Simulation summary

When a Ca-for-Al substitution adjacent to a Zn-for-Al substitution in wurtzite AlN (charge +1, spin 3/2, about Cs symmetry, nucleus: N with 3 Al at 1.90 to 1.95 Å and 1 Ca at 2.22 Å, with the most spin, mean of 2 alike) is calculated with r2SCAN on HSE06 geometries (remark: a state with opposed spins is lower; the ground state is unsure), the quadrupole coupling eQVzz/h of ¹⁴N is 4.55 MHz and the net spin on the atom (in its Voronoi cell) is 0.673 electrons.